Calculated properties

With r2SCAN+rVV10, we obtain for the reaction Ru(EtCp)2 → C14H17Ru* + H* (by C-H scission, on the surface's metal atoms; Ru(EtCp)2 = bis(ethylcyclopentadienyl)ruthenium) at a full inhibitor layer of octylphosphonic acid (bound by OctPO3H2 → PC8H18O3* + ½ H2; 5.0 per nm²), less one molecule per cell, on bare TiN(100) surface (1.78 nm² supercell) (remark: not checked against measurements; a lower path may exist; from a constrained structure, not a true saddle) an ETS − E(separated reactants) of 3.09 eV and a shift of the transition-state energy by the inhibitor, inhibited less uninhibited surface, each at its best site of 2.76 eV.
With optB88-vdW//r2SCAN+rVV10, we obtain for the reaction SiH(NMe2)3 → SiH(NMe2)2* + NMe2* (SiH(NMe2)3 = tris(dimethylamino)silane) at a full inhibitor layer of butanethiol (bound by BuSH → C4H9S* + ½ H2; 6.1 per nm²) on bare W(110) slab (1.48 nm² supercell) (remark: not checked against measurements; from a constrained structure, not a true saddle) an ETS − E(separated reactants) of 9.24 eV, an activation energy from the adsorbed state of 9.88 eV and a shift of the transition-state energy by the inhibitor, inhibited less uninhibited surface, each at its best site of 10.86 eV.
With optB88-vdW//r2SCAN+rVV10, we obtain for the reaction MoO2Cl2 → MoO2Cl* + Cl* at a full inhibitor layer of pinacolborane (bound by HBpin → BC6H12O2* + ½ H2; 2.6 per nm²) on bare Mo(110) slab (1.54 nm² supercell) (remark: not checked against measurements; the top may be a constrained point on the way into the layer) an ETS − E(separated reactants) of 0.33 eV.
Calculations on the reaction O-H* + HfCl4 → O-HfCl3* + HCl at a full inhibitor layer of isopropanol (bound by iPrOH + OH* → C3H7O* + H2O; 5.0 per nm²) on amorphous HfO2 film surface with an areal OH density of 6.7/nm² (1.19 nm² supercell) with ωB97M-V//r2SCAN+rVV10 (remark: not checked against measurements; from a constrained structure, not a true saddle; one patch of a glass that a learned potential made) yield an ETS − E(separated reactants) of 1.76 eV, an activation energy from the adsorbed state of 2.28 eV and a shift of the transition-state energy by the inhibitor, inhibited less uninhibited surface, each at its best site of 3.36 eV.
With ωB97M-V//r2SCAN+rVV10, we obtain for the reaction OH* + Si(OH)(OtBu)3 → C12H27O4Si* + H2O (Si(OH)(OtBu)3 = tris(tert-butoxy)(hydroxy)silane) at a full inhibitor layer of (dimethylamino)trimethylsilane (bound by SiMe3(NMe2) + H* → SiC3H9* + C2H7N; 0.7 per nm²) on methylated amorphous SiO2 (a model of SiOCH), with 2.8 Si-CH3 and 1.4 OH per nm² (1.45 nm² cell) (remark: not checked against measurements; one patch of a glass that a learned potential made; the slab may have a lower form) an ETS − E(separated reactants) of 0.84 eV, an activation energy from the adsorbed state of 1.88 eV, a shift of the transition-state energy by the inhibitor, inhibited less uninhibited surface, each at its best site of 0.46 eV, a reaction energy to the adsorbed products, relative to the separated reactants of 0.27 eV and a reaction energy from the separated reactants to the separated products of 0.09 eV.
Calculations on the reaction HfCp(OMe)3 → Hf(C5H5)(OMe)2* + OMe* (HfCp(OMe)3 = (cyclopentadienyl)trimethoxohafnium) at a full inhibitor layer of acetic acid (bound by AcOH → C2H3O2* + ½ H2; 6.7 per nm²) on bare Cu(111) slab (1.48 nm² supercell) with r2SCAN+rVV10 (remark: not checked against measurements; an unconfirmed saddle; the inhibitors move aside, over an unknown barrier) yield an ETS − E(separated reactants) of 1.39 eV, an activation energy from the adsorbed state of 1.90 eV and a shift of the transition-state energy by the inhibitor, inhibited less uninhibited surface, each at its best site of 2.14 eV.
With r2SCAN+rVV10, we obtain for the reaction Hf(NMe2)4 → Hf(NMe2)3* + NMe2* (Hf(NMe2)4 = tetrakis(dimethylamido)hafnium) at a full inhibitor layer of 1-hexene (bound by BuCHCH2 → C6H11* + ½ H2; 4.4 per nm²) on bare Ru(0001) slab (1.57 nm² supercell) (remark: not checked against measurements; from a constrained structure, not a true saddle) an ETS − E(separated reactants) of 3.83 eV, an activation energy from the adsorbed state of 4.56 eV and a shift of the transition-state energy by the inhibitor, inhibited less uninhibited surface, each at its best site of 7.02 eV.
With r2SCAN+rVV10, we obtain for the reaction O-[C3H9Si]* + MoCl5 → O-MoCl4* + [C3H9Si]Cl at a full inhibitor layer of (dimethylamino)trimethylsilane (bound by SiMe3(NMe2) + H* → SiC3H9* + C2H7N; 2.7 per nm²) on amorphous MoO3 with 4.1 OH per nm² (a model of molybdenum's native oxide) (1.46 nm² cell) (remark: not checked against measurements; an unconfirmed saddle; one patch of a glass that a learned potential made) an ETS − E(separated reactants) of 2.12 eV and an activation energy from the adsorbed state of 2.83 eV.
Calculations on the reaction Ru(EtCp)2 → C14H17Ru* + H* (by C-H scission, and then H2O leaves to the gas; Ru(EtCp)2 = bis(ethylcyclopentadienyl)ruthenium) at a full inhibitor layer of (dimethylamino)trimethylsilane (bound by SiMe3(NMe2) + H* → SiC3H9* + C2H7N; 2.8 per nm²) on OH-terminated wz-CoO(0001), 5.7 bridge-bonded OH per nm², a model for cobalt's native oxide (1.40 nm² supercell) with optB88-vdW//r2SCAN+rVV10 (remark: not checked against measurements; from a constrained structure, not a true saddle; the highest top is that of the by-product's leaving; the true top may be higher; this method nearly closes the oxide's gap) yield an ETS − E(separated reactants) of 2.15 eV, an activation energy from the adsorbed state of 2.96 eV and an energy of an earlier top, at which the bonds change (relative to the separated reactants) of 1.78 eV.
Calculations on the reaction Ru(tmm)(CO)3 → Ru(tmm)(CO)2* + CO (Ru(tmm)(CO)3 = tricarbonyl(trimethylenemethane)ruthenium) at a full inhibitor layer of 1,2-ethanedithiol (bound by ethanedithiol + NH2* → C2H5S2* + NH3; 3.4 per nm²), less one molecule per cell, on amorphous Si3N4 film surface with NH2 and NH site densities of 4.3 and 4.3 nm⁻², respectively (1.16 nm² supercell) with optB88-vdW//r2SCAN+rVV10 (remark: not checked against measurements; an unconfirmed saddle; its edge-sharing tetrahedra may be unusually reactive; one patch of a glass that a learned potential made; the reference layer relaxed to a lower form; the slab has a lower form) yield an ETS − E(separated reactants) of 1.07 eV and a shift of the transition-state energy by the inhibitor, inhibited less uninhibited surface, each at its best site of 0.36 eV.
Calculations on the reaction Ru(tmm)(CO)3 → C7H5O3Ru* + H* (by C-H scission, on the surface's metal atoms; Ru(tmm)(CO)3 = tricarbonyl(trimethylenemethane)ruthenium) on clean β-Mo2N-type tetragonal W2N(001) (1.46 nm² supercell) with rev-vdW-DF2//r2SCAN+rVV10 (remark: r2SCAN+rVV10 missed its lab check on barriers; its electronic state is in doubt; the slab has a lower form) yield an ETS − E(separated reactants) of -3.73 eV.
Calculations on the reaction MoCl5 → MoCl4* + Cl* at a full inhibitor layer of aniline (bound by aniline + OH* → C6H6N* + H2O; 3.8 per nm²) on non-crystalline RuO2 skin on Ru(0001) carrying 3.8 OH groups per nm² (native oxide of ruthenium, modelled) (1.57 nm² supercell) with r2SCAN+rVV10 (remark: not checked against measurements; from a constrained structure, not a true saddle; its electronic state is in doubt; one patch of a glass that a learned potential made; the top may be a constrained point on the way into the layer) yield an ETS − E(separated reactants) of -0.24 eV and a shift of the transition-state energy by the inhibitor, inhibited less uninhibited surface, each at its best site of 2.01 eV.